Computed values

| Formula | Space group | Method | Bulk modulus B_0 [GPa] |
|---|---|---|---|
| InRhF6 | R-3 | r2SCAN+U | 40 |
| Mg2Te3O8 | C2/c, monoclinic | DFT-r2SCAN | 50 |
| Y2MgSi2 | P4/mbm, tetragonal | DFT-r2SCAN | 81 |
| rock salt strontium polonide | - | r2SCAN+rVV10 | 33 |